Computed values

crystal, space group, case, method, remark, result
Ca + Fe system (two neutral atoms in free space), -, "pair energy minus the sum of the isolated-atom energies, lowest state found", scalar-relativistic ωB97M-V, not checked against measurements, interaction energy at a separation of 0.5 Å 992.6 eV; interaction energy at a separation of 0.6 Å 531.6 eV; interaction energy at a separation of 0.7 Å 287.2 eV; interaction energy at a separation of 0.8 Å 163.8 eV; interaction energy at a separation of 0.9 Å 97.94 eV; interaction energy at a separation of 1 Å 60.53 eV
cubic Al3Sc, "Pm-3m, #221", "I bound to the Al vacancy, I coordinated by 4 Sc and 8 Al", r2SCAN, "not checked against measurements; the small cell strains the interstitial, raising its energy", interstitial I–vacancy binding energy without zero-point correction (positive = attractive) 3.99 eV; vacancy trapping energy of interstitial iodine with zero-point correction (positive when trapping is favorable) 3.99 eV
amorphous InGaZnO4 of low density (5.53 g/cm³), -, "Ga atom (bonded to 5 O; 2.78 Å from the defect) at interstitial H (charge -1; as a hydroxyl; nearest metals Ga at 2.2 Å, Zn at 2.4 Å, In at 2.7 Å, Ga at 2.8 Å and Zn at 2.9 Å)", HSE06 on r²SCAN geometries, "such values missed their lab check; a learned potential made the glass; metals trap two of the electrons, and in HSE06 such forms are almost never as stable as charge +1; includes a lasting rearrangement of the glass", nuclear quadrupole coupling constant C_Q of ⁷¹Ga -6.8 MHz
the gas-phase dissociative ionization e⁻ + As(O)H2 → As(O)H⁺ (rearranged) + H + 2 e⁻, -, -, r²SCAN-D4//ωB97X-D3(BJ), not checked against measurements, thermochemical onset at 0 K 10.10 eV